DFT results

| Crystal | Symmetry | System | Method | Remark | Electron affinity [eV] |
|---|---|---|---|---|---|
| LaOH | F-43m | (110) surface, 11.9 Å film | LDA | - | 1.63 |
| monoclinic NiWO4 (nickel tungsten oxide) | No. 14 | (001) surface, t_film = 10.0 Å | PBEsol+U | - | 4.86 |
| monoclinic Li4SeO5 | No. 15 | (001) surface, t_film = 11.6 Å | HSE06 | - | 1.76 |
| B4 magnesium monosulfide | - | (11-20) surface, t_film = 6.0 Å | HSE06 | - | 2.58 |
| monoclinic ordered Ga0.5Al0.5N | No. 8 | (010) surface, t_film = 6.3 Å | rev-vdW-DF2 | - | 3.74 |
| cubic CsBH4 (cesium tetrahydridoborate) | No. 216 | (001) surface, t_film = 14.4 Å | HLE17 | - | 0.99 |
| tetragonal TbAgTe2 | No. 113 | (100) surface, t_film = 6.9 Å | PBEsol | not the ground state | 5.09 |
| tetragonal Ba2TbNbO6 | No. 87 | (100) surface, t_film = 5.9 Å | HSE06 | - | 1.17 |